Calculated properties

Task: estimate the r²SCAN result for Sc4BiAs2 (#63).
Answer: atomic volume 23.1 Å³/atom

Q: What does r²SCAN give for MnIr5Zn2B2 (#127)?
A: The DOS at E_F with SOC is 0.27 per eV per atom and the cohesive energy including spin-orbit coupling is 5.30 eV/atom.

Q: What does r2SCAN+rVV10 shifted to the HSE06 gap give for KLiAgBr3 (#11)?
A: The absorption threshold for vertical transitions at α = 1 μm⁻¹ is 4.11 eV, the computed absorption edge offset above E_g is 0.21 eV, the absorption threshold for vertical transitions at α = 10 μm⁻¹ is 5.12 eV, the absorption coefficient at 589 nm from direct transitions is 0.00 per μm and the limiting efficiency of a 0.5-micrometre-thick solar cell based on the direct absorption spectrum is 0.0 %.

Q: What does r²SCAN give for ScZr2Rh (#139)?
A: The Drude plasma frequency is 3.78 eV, the root mean square (RMS) electron velocity on the Fermi surface is 3.02 ×10⁵ m/s, the ρ·λ is 11.3 ×10⁻¹⁶ Ω m², the lowest plasma frequency ω_p is 2.79 eV, the maximum plasma frequency is 4.19 eV and the resistivity–mean free path product along the best axis is 9.32 ×10⁻¹⁶ Ω m².

Task: estimate the r²SCAN result for ZrSiSb (#129) (remark: metallic, and in good metals electrons carry most of the heat).
Answer: B/G ratio 1.28, longitudinal sound velocity 5.92 km/s, transverse speed of sound 3.67 km/s, average sound velocity 4.04 km/s, Debye temperature 441 K and minimal lattice thermal conductivity (k_min) 0.99 W/mK

Task: estimate the r²SCAN result for TaFe4Ga (#216).
Answer: average atomic basin volume of tantalum from Bader analysis 15.0 Å³, average atomic basin volume of iron from Bader analysis 12.1 Å³ and average atomic basin volume of gallium from Bader analysis 14.0 Å³

Q: What does r²SCAN give for ordered Sr0.5Ca0.5PdZn (#164)?
A: The interband part of Im ε(ω) at a photon energy of 0.5 eV is 43, the interband part of Im ε(ω) at a photon energy of 0.75 eV is 23, the interband part of Im ε(ω) at a photon energy of 1 eV is 8.7, the interband part of Im ε(ω) at a photon energy of 1.25 eV is 14, the interband part of Im ε(ω) at a photon energy of 1.5 eV is 19 and the interband part of Im ε(ω) at a photon energy of 2 eV is 10.

Task: estimate the r2SCAN shifted to the HSE06 gap result for Ag3PS3 (#14).
Answer: index of refraction at 589 nm along a principal axis tilted 6° from a 2.89, refractive index approximately perpendicular to (001) at a wavelength of 589 nm 2.95 and n (E ∥ b, λ = 589 nm) 3.04